CuLiO (No. 63) was studied in DFT (PBE), where its total energy with respect to the Cmme structure equals -42.02 meV per atom. MoTi (No. 221) was studied in DFT (PBEsol) (remark: doubtful: it includes the strain energy of another functional's geometry), where its total energy with respect to the Cmme structure equals -20.34 meV per atom. SnIn (No. 221) was studied in rev-vdW-DF2 (remark: doubtful), where its total energy with respect to the Cmme structure equals 9.77 meV per atom. Within WC, WNb (No. 166) (remark: doubtful: it includes the strain energy of another functional's geometry) is found to have a total energy with respect to the Cmme structure of 466.7 meV per atom. Within DFT (PBEsol), MoW (No. 65) (remark: doubtful: it includes the strain energy of another functional's geometry) is found to have a total energy with respect to the Cmme structure of -3.35 meV per atom. NiFe2 (No. 227) was studied in WC (remark: doubtful: it includes the strain energy of another functional's geometry), where its total energy with respect to the Cmme structure equals 159.2 meV per atom.